Computed values

| compound | functional | d$_{TS}$(Ru-O), breaking bond [Å] | magnitude of the imaginary frequency at the transition state in the rigid-slab approximation [cm^-1] | total net Bader charge of the adsorbed species in the TS geometry [e] | zero-point vibrational energy correction to the forward reaction barrier [eV] |
|---|---|---|---|---|---|
| reaction RuO(MeCp)* → Ru(MeCp)* + O* on Ru(0001) | rev-vdW-DF2 | 2.61 | 93 | -0.57 | -0.02 |